Simulation summary

Within r2SCAN+rVV10, SrTl(110) on a Ni<sub>2</sub>In<sub>3</sub>(10-10) substrate is found to have a work of separation of 1.65 J/m², a shortest distance across of 2.57 Å and a contact potential of -1.14 eV.
a Cr contact on Si(110) was studied in r2SCAN meta-GGA, where its interface energy equals 0.901 J/m².
Within a dielectric-dependent hybrid + SOC, β-Al0.75In0.5Ga0.75O3/β-Ga2O3 on β-Al0.75In0.5Ga0.75O3(001) is found to have an electron barrier from the first layer into the second of -0.150 eV, a theoretical first layer's gap of 4.94 eV and a theoretical second layer's gap of 4.80 eV.
the 2D heterostructure PbI<sub>2</sub>/BiTeI was studied in HSE06 with r2SCAN's spin-orbit shift, where its theoretical lower sheet's gap equals 1.17 eV and its theoretical upper sheet's gap equals 2.54 eV.
P4/nmm BaZrN2(001) on Pnma Ca2Si(100) was studied in r2SCAN+rVV10, where its work of separation equals 1.22 J/m², its shortest distance across equals 2.29 Å and its interface dipole equals -1.44 eV.
MgSe(100) deposited on BaSnO<sub>3</sub>(100) was studied in r2SCAN+rVV10 with HSE06 band edges, where its valence offset (film less substrate) equals 2.38 eV and its conduction offset (film less substrate) equals 2.33 eV.
Within r2SCAN+rVV10 with HSE06 band edges, CaHCl(001) deposited on SrTiO<sub>3</sub>(100) is found to have a valence offset (film less substrate) of -0.663 eV and a conduction offset (film less substrate) of 0.923 eV.
Within r2SCAN+rVV10 with HSE06 band edges, the 2D heterostructure BiClTe/BiOI is found to have an electron barrier from the lower sheet into the upper of 0.402 eV.
Within r2SCAN+rVV10, tetragonal GeO<sub>2</sub>(100) on an AlTaO<sub>4</sub>(010) substrate, coincidence cell 2 is found to have a work of separation of 0.671 J/m², a shortest distance across of 1.77 Å and an interface dipole of 0.417 eV.
Within r2SCAN+rVV10, Bi<sub>4</sub>Se<sub>3</sub>(0001) on a tetragonal GeO<sub>2</sub>(100) substrate (remark: this method failed a lab check: work of separation) is found to have a work of separation of 0.323 J/m².
Within r2SCAN+rVV10 with HSE06 band edges, GaSb(110) deposited on Ba<sub>2</sub>TiO<sub>4</sub>(10-1) is found to have a valence offset (film less substrate) of 3.53 eV and a conduction offset (film less substrate) of -1.62 eV.
ZnSe(110) deposited on ThSe<sub>2</sub>(001) was studied in r2SCAN+rVV10 with HSE06 band edges, where its valence offset (film less substrate) equals -0.734 eV and its conduction offset (film less substrate) equals 0.556 eV.
Within r2SCAN+rVV10, an In(101)/LiNbO<sub>3</sub>(11−20) (lithium niobate structure) stack is found to have a spacing of 2.37 Å.
Within r2SCAN+rVV10, WSi<sub>2</sub>(001) on a NiS(10-11) substrate, coincidence cell 3 is found to have a shortest distance across of 2.10 Å.
InGaP<sub>2</sub>(100) [zincblende (110)] deposited on PtP<sub>2</sub>(100), coincidence cell 4 was studied in r2SCAN+rVV10 with HSE06 band edges, where its valence offset (film less substrate) equals -0.0432 eV and its conduction offset (film less substrate) equals -0.0200 eV.
Within r2SCAN+rVV10, R32 Ni3Se2(10-11) on I4/mmm Ba3In2O6(001), fit 2 (remark: this method failed a lab check: work of separation) is found to have a work of separation of 0.705 J/m².
Within r2SCAN+rVV10, BeS(110) on a rhombohedral Al<sub>2</sub>O<sub>3</sub>(0001) substrate, coincidence cell 3 is found to have a work of separation of 0.729 J/m², a shortest distance across of 1.58 Å and an interface dipole of 1.45 eV.
Fm-3m BaO(100) on F-43m BeSe(110) was studied in r2SCAN+rVV10 with HSE06 band edges, where its valence offset (film less substrate) equals 1.88 eV and its conduction offset (film less substrate) equals 1.77 eV.
P63/mmc AuSn(10-11) on P63mc CdS(10-10) was studied in r2SCAN+rVV10 with HSE06 band edges (remark: this method failed a lab check: a barrier's change between two metals on one substrate), where its electron barrier equals 0.720 eV and its hole barrier equals 1.47 eV.
Cmcm NbB(001) on P63/mmc Al5C3N(0001) was studied in r2SCAN+rVV10 with HSE06 band edges (remark: this method failed a lab check: a barrier's change between two metals on one substrate), where its electron barrier equals 0.658 eV and its hole barrier equals 1.64 eV.
the 2D heterostructure InSe/SnSe was studied in r2SCAN+rVV10 with HSE06 band edges, where its electron barrier from the lower sheet into the upper equals -0.843 eV.
Within r2SCAN+rVV10, monoclinic MoTe<sub>2</sub>(001) on a CaCrO<sub>4</sub>(100) substrate is found to have a shortest distance across of 3.23 Å and an interface dipole of -0.599 eV.
YPd<sub>3</sub>(100) on a Nb<sub>3</sub>B<sub>2</sub>(100) substrate, coincidence cell 3 was studied in r2SCAN+rVV10, where its work of separation equals 4.39 J/m², its shortest distance across equals 2.11 Å and its contact potential equals 1.28 eV.
Within r2SCAN+rVV10, YZn(110) on a SrCO<sub>3</sub>(001) substrate, coincidence cell 4 (remark: this method failed a lab check: work of separation) is found to have a work of separation of 0.953 J/m².
the 2D heterostructure BN/ZrSSe was studied in HSE06 with r2SCAN's spin-orbit shift, where its theoretical lower sheet's gap equals 1.38 eV and its theoretical upper sheet's gap equals 5.65 eV.
P63mc MoN(11-20) on P63/mmc MoS2(0001) was studied in r2SCAN+rVV10, where its shortest distance across equals 2.47 Å and its interface dipole equals -0.705 eV.
Within r2SCAN+rVV10 with HSE06 band edges, P63/mmc BN(0001) on Fd-3m Ge(100), fit 2 is found to have a valence offset (film less substrate) of -2.33 eV and a conduction offset (film less substrate) of 2.51 eV.
Ni(111) on a cubic TaN(100) substrate, coincidence cell 2 was studied in r2SCAN+rVV10, where its work of separation equals 3.58 J/m², its shortest distance across equals 2.42 Å and its contact potential equals 1.80 eV.
a film of Fe<sub>2</sub>B(101) on MgCN<sub>2</sub>(01-12) was studied in r2SCAN+rVV10 with HSE06 band edges (remark: this method failed a lab check: a barrier's change between two metals on one substrate), where its electron barrier equals 1.87 eV and its hole barrier equals 3.15 eV.
a Pt(111)/SnO2-terminated BaSnO<sub>3</sub>(001) (cubic perovskite structure) stack was studied in r2SCAN+rVV10 (remark: this method failed a lab check: a work of adhesion's change between two substrates), where its work of separation equals 1.80 J/m², its work of adhesion (at most twice the metal's surface energy) equals 1.80 J/m² and its contact angle equals 98.2 degrees.
Within HSE06 hybrid DFT, MgGa2SnN4 in Pmn21 is found to have a theoretical least direct gap of 2.61 eV.
CaF<sub>2</sub>(111) on a Ca<sub>2</sub>AsI(0001) substrate was studied in r2SCAN+rVV10, where its work of separation equals 0.114 J/m², its shortest distance across equals 3.06 Å and its interface dipole equals 0.123 eV.